Computed values

r2SCAN ΔSCF predicts that the nearest metal to an H on metal at an O vacancy holding one H (charge -1; with two electrons trapped on metals) in amorphous InGaZnO4 (remark: not checked against measurements; a learned potential made the glass; some sites may ionize in a larger cell; some sites include a lasting rearrangement of the glass; most sites are probably less stable than at charge +1) has a scatter (1σ) of the core-level Zn 2p binding-energy shift (over 15 sites where that is Zn) of 0.19 eV.